Computed values

compound  symmetry  system  theory  remark  result
Ge-site B complexed with H in the vicinity of the Ge(001)–GeO₂ interface  -  z = 3.6 Å into Ge, with z = 0 at interface 1  HISS  one site in one model; not checked against measurements  passivation reaction energy (negative if exothermic) exchanging atoms with H2 molecules (Fermi level at mid-gap of Ge) 0.46 eV
Al(N(CH3)2)2(acac) adsorbed on Al-terminated NiAl(100)  -  acac: acetylacetonate  rev-vdW-DF2  this method missed its lab check  adsorption energy (negative if bound) -4.11 eV; formation energy (against Al(s), CH4(g), H2O(g), NH3(g) and H2(g)) 2.69 eV
Ga₂O₃ (amorphous)  -  Ga atom (bonded to 4 O at 1.78 to 1.86 Å), melt-quench model no. 5, without defects  r2SCAN  such values missed their lab check; a learned potential made the glass  quadrupole coupling C_Q of ⁷¹Ga -13.8 MHz; field-gradient asymmetry η 0.47
(101)-oriented alpha-cristobalite SiO₂ with 4.9 Q3 Si-OH surface sites per nm²  -  band of the Hf-N stretch of NH bonded to Hf and N (mixed with the motion of the slab's own bonds; one mode per cell) at the reacting site after the step O-HfCl3* + Me2NNH2 → O-HfCl2(NHNMe2)* + HCl (earlier: HfCl4 binds at O-H and loses Cl as HCl), computational cell 1.6 nm² in area  rev-vdW-DF2  the product may have lower forms  mean length of the stretching bonds 2.004 Å
aqueous cleavage of the Si-O bond of Si(OH)2-O in the ring Si(OH)2O(SiH2O)2 (a cluster model of strained SiO2) by OH⁻ with N(CH3)4⁺  -  associative reaction path, 1 M etchant as a preformed complex, 3 added explicit waters  ωB97M-V/SMD//B3LYP-D4  this method missed its lab check  Gibbs energy of the reactant complex relative to the separated reactants (25 °C) -24.8 kJ/mol; Gibbs energy of the first transition state relative to the separated reactants (Si-O forms and 2 H transfers, 25 °C) 31.2 kJ/mol; Gibbs energy of the intermediate relative to the separated reactants (adduct, 25 °C) -12.9 kJ/mol; Gibbs energy of the second transition state relative to the separated reactants (Si-O breaks, 25 °C) 8.7 kJ/mol; Gibbs energy of the product complex relative to the separated reactants (25 °C) -33.5 kJ/mol
boron nitride (BN)  F4̄3m  Si-vacancy pair (Si_B–V_B), charge 0, spin 1, about Cs symmetry, nucleus: B with 4 N at 1.53 to 1.58 Å, 1.53 Å from the atom with the most spin, mean of 2 alike  HSE06  in a test radical the isotropic part was over 25% off the all-electron value  principal ¹¹B hyperfine value (smallest in size) -6.62 MHz; principal ¹¹B hyperfine value (middle in size) -10.9 MHz; principal ¹¹B hyperfine value (largest in size) -11.7 MHz; core-polarization part of the isotropic ¹¹B hyperfine coupling 0.97 MHz
zinc blende indium phosphide  F4̄3m  Na-for-In substitution (Na_In), total spin moment of 1 μB in the -1 charge state and 0 μB in the -2 charge state  r2SCAN  such energies were too low in their lab check  vertical emission energy if radiative (electron capture at charge -1) 0.50 eV; vertical photoionization energy (hole release from charge -1) 0.53 eV
bare Pt(111)  -  ordered monolayer of the phosphonic acid C6H2F5O3P (R-PO(OH)2 → RPO3H* + ½ H2, R = pentafluorophenyl), 3.75 molecules per nm², 2 per cell  optB88-vdW on rev-vdW-DF2 geometries  this kind of calculation missed its lab check; such changes were mostly too negative; noisy by about 0.05 eV; includes a rearrangement of the surface  change in work function on coating -0.41 eV
interstitial Rh in amorphous Al₂SiO₅  -  ε_F = E_g/2, referenced to the VBM  r2SCAN  not checked against measurements; a learned potential made the glass  most stable charge state 1 e
amorphous In-Ga-Zn-O (In:Ga:Zn = 2:1:2)  -  Zn atom (bonded to 4 O at 1.90 to 2.04 Å), melt-quench model no. 5, without defects  r2SCAN  such values missed their lab check; a learned potential made the glass  quadrupole coupling C_Q of ⁶⁷Zn 29.9 MHz; field-gradient asymmetry η 0.33
a shorted capacitor of polar (Pca21) HfO2 (001) between Mo(110) electrodes  -  8 cation planes thick, bcc Mo strained to fit the film, abrupt single-domain model, polarization counted from cubic fluorite, with 1/2 O added for each outermost cation at its top interface, at the bottom electrode  RPBE on r2SCAN+rVV10 geometries  the same calculation in r2SCAN+rVV10 missed its lab check; includes any change in the interface's bonding  change in the electron barrier on polarization switching (pointing away from the electrode minus toward it) -0.53 eV
aluminum nitride (AlN)  P6₃mc  cleavage fracture on a (101̄0) plane decorated with S_N substitutional defects, hexagonal wurtzite, sulfur sheet concentration 1.62 atoms per nm² or 1 for every 4 primitive 2D cells, uncharged cell, split between atomic planes spaced 1.79 Å, each surface exposing both Al and N  r2SCAN  -  largest atomic magnetic moment (at a rigid opening of 0.25 Å) 0.08 μB; largest atomic magnetic moment (at a rigid opening of 0.45 Å) 0.08 μB; largest atomic magnetic moment (at a rigid opening of 0.65 Å) 0.07 μB; largest atomic magnetic moment (at a rigid opening of 0.9 Å) 0.06 μB; largest atomic magnetic moment (at a rigid opening of 1.4 Å) 0.06 μB; largest atomic magnetic moment (at a rigid opening of 2.2 Å) 0.05 μB